When SnF2 (space group P41212) is calculated with PBE, the unit cell dimension a is 5.246 angstrom and the unit-cell parameter c is 8.459 angstrom.

We ran PBEsol on a substitutional tantalum impurity at the tellurium site in Ni3TeO6 (space group #146) (1-in-4 replacement) and found that its unit cell dimension a is 5.040 angstrom, its unit-cell parameter c is 13.79 angstrom, its doped-site bond distance d_avg, averaged over the 6 nearest neighbours is 2.006 angstrom and its relative variation of the volume per atom is -0.803 %.

We ran PBEsol on a substitutional iron impurity at the zinc site in Zn4SeS3 (space group #215) (1-in-16 replacement) and found that its unit cell dimension a is 5.424 angstrom, its doped-site bond distance d_avg, averaged over the 4 nearest neighbours is 2.319 angstrom and its relative variation of the volume per atom is -0.251 %.

When a substitutional bismuth impurity at the magnesium site (site 2 of 2) in Mg2GeSiO6 (space group #146) (1-in-8 replacement) is calculated with PBEsol, the unit cell dimension a is 4.957 angstrom, the unit-cell parameter c is 13.88 angstrom, the doped-site bond distance d_avg, averaged over the 6 nearest neighbours is 2.324 angstrom and the relative variation of the volume per atom is 5.924 %.